Simulation summary

3C-silicon carbide, vacancy-vacancy pair (V<sub>C</sub>–V<sub>Si</sub>), 3C polytype, charge 0, spin 1, about C3v symmetry, nucleus: Si with 4 C at 1.83 to 1.91 Å, 1.83 Å from the atom with the most spin, mean of 6 alike by DD-PBE0 on HSE06 geometries (remark: the isotropic part lacks core polarization) → Si-29 contact hyperfine constant 9.45 MHz, b(²⁹Si) (A∥ = a + 2b) -0.51 MHz
alpha-quartz silica [P3<sub>2</sub>21], Re-for-Si substitution (Re<sub>Si</sub>), charge -1, spin 2, about C2 symmetry, nucleus: Si with 4 O at 1.58 to 1.63 Å, 3.18 Å from the atom with the most spin, mean of 2 alike by DD-PBE0 on HSE06 geometries (remark: the ground state is unsure; the isotropic part lacks core polarization) → Si-29 contact hyperfine constant -5.38 MHz, b(²⁹Si) (A∥ = a + 2b) -0.69 MHz
silicon, Ga-Ga pair (Ga<sub>Si</sub>–Ga<sub>Si</sub>), charge -1, spin 1/2, about D3d symmetry, nucleus: Si with 4 Si at 2.35 to 2.36 Å, 5.87 Å from the atom with the most spin, mean of 6 alike by PBEsol on HSE06 geometries (remark: the isotropic part lacks core polarization) → Si-29 contact hyperfine constant -7.51 MHz, b(²⁹Si) (A∥ = a + 2b) -1.63 MHz
beta-silicon nitride, Y-for-Si substitution (Y<sub>Si</sub>), charge -2, spin 1/2, about Cs symmetry, nucleus: Si with 4 N at 1.70 to 1.74 Å, 5.29 Å from the atom with the most spin, mean of 2 alike by PBEsol on HSE06 geometries (remark: this charge is never the stable one; the isotropic part lacks core polarization) → Si-29 contact hyperfine constant -7.78 MHz, b(²⁹Si) (A∥ = a + 2b) -0.80 MHz
disilicon dinitride oxide [Cmc2<sub>1</sub>], P-for-Si substitution (P<sub>Si</sub>), charge 0, spin 1/2, about C1 symmetry, nucleus: Si with 1 O at 1.65 Å and 3 N at 1.72 to 1.73 Å, 3.02 Å from the atom with the most spin by PBEsol on HSE06 geometries (remark: this charge is never the stable one; the isotropic part lacks core polarization) → Si-29 contact hyperfine constant 4.47 MHz, b(²⁹Si) (A∥ = a + 2b) -1.14 MHz